Computed values

an O vacancy with added H near the interface of orthorhombic Hf0.5Zr0.5O2(100) on amorphous Al2O3, 0.7 Å into the amorphous Al2O3 from interface 1
functional: HISS
remark: one site in one model; a metastable level in HSE06; the passivant doesn't stay bonded at the defect; the same calculation in HSE06 missed its lab check
ε(+2/+1) above the valence band of orthorhombic-phase Hf0.5Zr0.5O2: 1.97 eV

clean tetragonal W2N(001) with the β-Mo2N structure, ordered monolayer of the phosphonic acid C12H27O3P (R-PO(OH)2 → RPO3H* + ½ H2, R = dodecyl), 3.64 molecules per square nanometre, with 2 in the computational cell
functional: rev-vdW-DF2
number of gauche defects in the tails: 0 per cell
average number of bonds between adsorbate and surface, Nb: 2.5 per molecule
mean O_ads–W_surf bond length: 2.20 Å

a-In–Ga–Zn–O with cation ratio In:Ga:Zn = 2:3:1, O atom (bonded to 1 In and 2 Ga; 3.68 Å from the defect) at interstitial H (charge +1; as a hydroxyl; nearest metals Ga at 2.4 Å, Ga at 2.5 Å, Ga at 3.2 Å, Ga at 3.2 Å and In at 3.5 Å)
functional: DFT (r2SCAN)
remark: not checked against measurements; a learned potential made the glass; includes a lasting rearrangement of the glass; without the cell's charged background, about 0.2 eV higher per unit of positive charge; with the core hole its sign may differ
initial-state O 1s core-level shift (CLS) from the mean O binding energy in the defect-free film: -0.09 eV
initial-state O 1s core-level binding energy shift relative to the same atom in the defect-free structure: 0.17 eV

clean (111) surface of rhodium, F atom (bonded to 3 Rh of the surface; one of 2 alike) of the adsorbed product of the step WF5* → WF4* + F* (earlier: WF6 dissociates at its bond to F), coverage = 1.01/nm2
functional: r2SCAN on r2SCAN+rVV10 geometries
remark: the product may have lower forms
atoms-in-molecules (AIM) charge on F in the ground state: -0.62 e
Bader charge on core-ionised F, counting the hole's positive charge: -0.04 e
change in adsorbate Bader electron population from the ground state to the core-hole state (overestimates electron transfer): 0.48

reaction of F⁻ with SiH3-SiH3 in water breaking the Si-Si bond (cluster model of Si), 6 extra explicit H2O, [etchant] = 1 M, associative pathway
functional: r2SCAN-D4/SMD//B3LYP-D4
remark: this method missed its lab check; no saddle was found, so a constrained structure stands in for it
Gibbs free energy ΔG at 25 °C of the second transition state, in which the Si–Si bond breaks, referenced to infinitely separated reactants: 92.8 kJ/mol
G_rel of the 3rd TS (Si-O bond-forming step, T = 25 °C, zero at separated reactants): 91.9 kJ/mol

amorphous In-Ga-Zn oxide (In:Ga:Zn = 1:3:2), Zn atom (bonded to 4 O; to 5 O without the defect; 2.74 Å from the defect) at interstitial H (charge -1; as a hydroxyl; nearest metals Ga at 2.3 Å, Zn at 2.4 Å, Zn at 2.7 Å, In at 2.8 Å and Ga at 2.8 Å)
functional: DFT (r2SCAN)
remark: not checked against measurements; a learned potential made the glass; metals trap two of the electrons, and in HSE06 such forms are almost never as stable as charge +1; includes a lasting rearrangement of the glass; without the cell's charged background, about 0.2 eV higher per unit of positive charge; with the core hole its sign may differ
initial-state Zn 1s core-level shift (CLS) from the mean Zn binding energy in the defect-free film: 0.11 eV
initial-state Zn 1s core-level binding energy shift relative to the same atom in the defect-free structure: 0.34 eV

missing Al atom near the interface of an Al2O3 film on Al0.25Ga0.75N(0001), Al0.25Ga0.75N side of interface 1, the Ga-face (0001) of Al0.25Ga0.75N facing Al2O3, 0.8 Å in, 3 N and 1 O neighbours
functional: HISS
remark: one site in one model; the same calculation in HSE06 missed its lab check
-1/-2 trap level above the Al0.25Ga0.75N valence band edge: 2.38 eV
-2/-3 trap level above the Al0.25Ga0.75N valence band edge: 2.90 eV

silicon (Si) (Fd-3m), zirconium on the silicon site at the undissociated screw dislocation, Burgers vector 1/2⟨110⟩, line along ⟨110⟩, core structure: glide set, reconstructed with a double period, one defect per 15.4 Å of line
functional: DFT (r2SCAN)
dNN(Zr) at the dislocation core, q = 0: 2.55 Å
Löwdin charge on Zr at the dislocation core in charge state 0: 0.54 e
separation between the most favourable binding site and the centre of the dislocation core in charge state 0: 1.0 Å
excess Voronoi cell volume in the defect-free core at its preferred segregation site (charge state 0): 4.5 %